First-principles data

compound	system	method	remark	result
AlN	interstitial hydrogen adjacent to a titanium dopant on an aluminum site, charge -2, spin 1, about Cs symmetry, nucleus: Al with 4 N at 1.84 to 1.93 Å, 3.04 Å from the atom with the most spin, mean of 2 alike	DFT-HSE06	-	²⁷Al quadrupolar coupling constant -6.24 MHz; EFG asymmetry (Vxx − Vyy)/Vzz 0.49; spin density integrated over the atom's Voronoi cell 0.027 electrons; p-projected spin magnetization within the atom's PAW sphere 0.004 electrons; d-orbital spin population in the atom's PAW sphere 0.005 electrons
sapphire (Al₂O₃)	tantalum dopant on an aluminum site, charge -3, spin 1/2, about C1 symmetry, nucleus: Al with 6 O at 1.86 to 2.07 Å, 3.59 Å from the atom with the most spin	DFT-HSE06	this charge is never the stable one	²⁷Al quadrupolar coupling constant 4.57 MHz; EFG asymmetry (Vxx − Vyy)/Vzz 0.66; spin density integrated over the atom's Voronoi cell 0.002 electrons; Ns↑ − Ns↓ in the atom's PAW sphere 0.001 electrons; p-projected spin magnetization within the atom's PAW sphere 0.001 electrons